Computed values

orthorhombic FeO₆Y₃ in Cmc2₁, #36 by r2SCAN+U -> largest site-resolved magnetic moment 3.73 μ_B, net magnetization 0.44 T, FM stabilisation energy against the most favourable competing order 1 meV per magnetic atom
tetragonal Al₃Fe₄Si in I4/mmm, #139 by DFT-r2SCAN -> largest site-resolved magnetic moment 1.80 μ_B, net magnetization 0.00 T, Fermi-level spin polarization magnitude 0.00 %, FM stabilisation energy against the most favourable competing order -37 meV per magnetic atom
tetragonal CaMn₄Si₄Tm₃ in P4mm, #99 by DFT-r2SCAN (remark: 4f moments left out) -> largest site-resolved magnetic moment 3.54 μ_B, net magnetization 0.00 T, Fermi-level spin polarization magnitude 0.00 %, FM stabilisation energy against the most favourable competing order -163 meV per magnetic atom
KGdW2O8 in C2/c by r2SCAN+U (remark: the magnetic order is undecided) -> largest site-resolved magnetic moment 6.87 μ_B, net magnetization 0.00 T, FM stabilisation energy against the most favourable competing order 0.0 meV per magnetic atom
FeB4 in Pnnm by DFT-r2SCAN (remark: the magnetic order is undecided) -> largest site-resolved magnetic moment 0.13 μ_B, net magnetization 0.06 T, Fermi-level spin polarization magnitude 58 %, FM stabilisation energy against the most favourable competing order 2 meV per magnetic atom
orthorhombic O₃TbV by DFT-r2SCAN (remark: 4f moments left out; the magnetic order is undecided) -> largest site-resolved magnetic moment 1.47 μ_B, net magnetization 0.00 T, FM stabilisation energy against the most favourable competing order -0.8 meV per magnetic atom [lab value: ordered moment = 7.6 μB (for Tb, 1.5 K)]
orthorhombic CuFe₂O₈Sr₃ in Pmm2, #25 by r2SCAN+U -> largest site-resolved magnetic moment 3.51 μ_B, net magnetization 0.00 T, Fermi-level spin polarization magnitude 0.00 %, FM stabilisation energy against the most favourable competing order -7 meV per magnetic atom
Au2MnAl in Fm-3m by DFT-r2SCAN -> largest site-resolved magnetic moment 4.10 μ_B, net magnetization 0.75 T, Fermi-level spin polarization magnitude 31 %, FM stabilisation energy against the most favourable competing order 5 meV per magnetic atom [lab value: saturation magnetisation = 0.406 T (0 K)]
monoclinic CuF₇SrZn in P2₁/c, #14 by r2SCAN+U -> largest site-resolved magnetic moment 1.21 μ_B, net magnetization 0.00 T, FM stabilisation energy against the most favourable competing order -2 meV per magnetic atom
rhombohedral Bi₂Ti₃ in R-3m, #166 by DFT-r2SCAN -> largest site-resolved magnetic moment 0.69 μ_B, net magnetization 0.00 T, Fermi-level spin polarization magnitude 0.00 %, FM stabilisation energy against the most favourable competing order -26 meV per magnetic atom
rhombohedral IrNd₆O₁₂ in R-3, #148 by DFT-r2SCAN (remark: 4f moments left out; the magnetic order is undecided) -> largest site-resolved magnetic moment 1.24 μ_B, net magnetization 0.12 T, FM stabilisation energy against the most favourable competing order -1 meV per magnetic atom
BaPuO3 in Pnma by DFT-r2SCAN (remark: the magnetic order is undecided) -> largest site-resolved magnetic moment 3.56 μ_B, net magnetization 0.55 T, FM stabilisation energy against the most favourable competing order 0.0 meV per magnetic atom